## IrSi (Pnma), Ge(i) diffusion, axes b < a < c
r²SCAN results
remark: not checked against measurements; a lower, disordered structure isn't counted
migration energy along [010]: 1.06 eV
migration energy in the (100) plane: 1.61 eV
E_m (3D): 1.75 eV
dissolution energy of Ge at the rate-limiting saddle point (reference: bulk germanium): 3.49 eV
relative energy of the true interstitial configuration, referenced to the most stable configuration with the atom on a host site: 0.71 eV
interstitial migration energy E_m along a path that never takes a substitutional site: 1.27 eV

## B1 MgO, (v(Mg)–Ti(Mg)) defect complex, charge -1, spin 1/2, about Cs symmetry, nucleus: Ti with 6 O at 1.95 to 2.17 Å, part of the defect and with the most spin
HSE results
remark: transition-metal guests' couplings missed their lab check; the orbital term is left out, and may be large
⁴⁷Ti anisotropic hyperfine coupling b (A∥ = a + 2b): 17.5 MHz

## GaP (F-43m), Zn_Ga at the Ga core of the 30° Shockley partial dislocation, Burgers vector 1/6⟨112⟩, line along ⟨110⟩, glide plane (111), core structure: glide set, with its core atoms paired along the line, one defect per 15.4 Å of line
HSE06 on r²SCAN geometries results
remark: the same calculation in r2SCAN missed its lab check in Si; includes the potential of a charged line, which depends on the cell
defect–dislocation binding energy at E_F = E_V + 0.71 eV, positive for attraction: 1.00 eV
defect–dislocation binding energy at E_F = E_V + 1.96 eV, positive for attraction: 0.00 eV

## amorphous mixed oxide of indium, gallium and zinc in the atomic proportions 3:2:1, Zn atom (neighbours O at 1.87, 1.91 and 2.06 Å; nearest metal Ga at 2.66 Å; 1.68 Å from the defect) at an O vacancy with one H 3.4 Å away (charge 0; as H on metal; the missing O was bonded to 1 Ga and 3 Zn; the metals nearest to the vacant site are Zn at 1.7 Å, Ga at 1.8 Å, Zn at 2.0 Å, In at 3.2 Å and Ga at 3.5 Å)
r²SCAN results
remark: not checked against measurements; a learned potential made the glass; the isotropic part lacks core polarization; this form is never the stable one in HSE06
⁶⁷Zn isotropic hyperfine parameter A_iso: 146 MHz
smallest-magnitude principal component of the zinc-67 hyperfine interaction: 132 MHz
⁶⁷Zn hyperfine tensor eigenvalue of second-largest magnitude: 139 MHz
⁶⁷Zn hyperfine principal value (largest in magnitude): 167 MHz

## the gas-phase reaction Mo(cyclo[CH2CHCHCHCHCHCH])(CO)2 + Si(OH)(CH3)(OSiH3)2 → MoH(cyclo[CH2CHCHCHCHCHCH])(OSi(CH3)(OSiH3)2)(CO)2, second reactant: a molecular model of a silanol beside a methyl; surface modeled: a low-k organosilicate
transition-state theory with Eckart tunneling on ωB97M-V//ωB97X-D3(BJ) results
remark: not checked against measurements
log10(k_∞/cm³ molecule⁻¹ s⁻¹) at 100 °C: -16.7
log10(k_∞/cm³ molecule⁻¹ s⁻¹) at 200 °C: -16.8
log10(k_∞/cm³ molecule⁻¹ s⁻¹) at 300 °C: -16.8
log10(k_∞/cm³ molecule⁻¹ s⁻¹) at 400 °C: -16.8

## ZrSiO4 (I41/amd), (F(O)–Al(Si)) defect complex, charge -1, spin 1/2, about Cs symmetry, nucleus: Zr with 7 O at 2.16 to 2.34 Å and 1 F at 2.25 Å, with the most spin
r²SCAN on HSE06 geometries results
net spin within the atom's Voronoi cell: 0.630 electrons

## amorphous Al2O3 on amorphous InGaZn4O7, O atom (bonded to 2 Al at 1.78 to 1.92 Å and 2 Zn at 2.02 to 2.15 Å; 2.7 Å from the defect's centre; 0.2 Å into the amorphous Al2O3 from the interface) at an O vacancy with added F (charge +1; 2.1 Å into the amorphous Al2O3 from the interface) in a stack
HSE results
remark: one small model of the interface
oxygen partial atomic charge (IAO scheme, ground state): -1.05 e

## pristine amorphous InGaZnO4 surface, one impact of a neutral 25 eV Ar atom, incident along the normal, on a line that passes 0.86 Å from O 2.0 Å below the top and 1.02 Å from Zn 2.0 Å below the top, slab at 0 K
r²SCAN molecular dynamics results
remark: not checked against measurements; one trajectory, not a mean; a learned potential made the glass
number of bonds of the slab remaining broken among retained atoms, after relaxation: 5
number of bonds newly made in the slab between the atoms left, after relaxation: 9

## fluorinated wurtzite ZnO(10-10), with 11.9 F per nm², surface O atom (bonded to 3 Zn; 2.7 Å below the adsorbate-free surface's top heavy atom) beside intact adsorbed pyridine, coverage 0.75 per nm²
r²SCAN+rVV10 results
remark: the surface is metastable, as it has a lower form; a bond of the surface opens
minimum O–Zn bond length: 1.87 angstrom
longest O-Zn bond distance: 1.91 angstrom

## rutile TiO2 (P42/mnm), Os(Ti), net spin 0 μB at charge +4 and 1 μB at charge +3
DD-r²SCAN results
remark: an unsure charge correction; depends on the cell's size; such barriers missed their lab check, and real ones can be far lower
Marcus-theory energy barrier to electron capture, initial charge +4: 1.19 eV

## initially clean (10-10) surface of GaN after 2.0 N per nm² have each been replaced by 3 Br, reaction N(surface) + 3/2 Br2(g) → 3 Br(surface) + 1/2 N2(g), 0.99 nm² cell
RPBE//r²SCAN+rVV10 results
remark: not checked against measurements
average ΔE of reaction over the coverage range from zero to the present coverage: -3.79 eV

## TiN(100) (clean surface), F atom (bonded to Ti of the surface) of reacted hexafluoroacetylacetone (enol) (split into C5H2F5O2 (on Ti) and F (on Ti)), coverage 0.86 per nm²
r²SCAN ΔSCF on r²SCAN+rVV10 geometries results
remark: not checked against measurements; other products may be lower
core-level F 1s binding-energy shift (relative to F bonded to C in gaseous Hhfac, a mean over 3 such atoms, after adding the adsorbate-free surface's work function): -7.90 eV
initial-state part of the F 1s shift (relative to F bonded to C in gaseous Hhfac, a mean over 3 such atoms, after adding the adsorbate-free surface's work function): -4.37 eV
final-state (screening) part of the F 1s shift (relative to F bonded to C in gaseous Hhfac, a mean over 3 such atoms, after adding the adsorbate-free surface's work function): -3.53 eV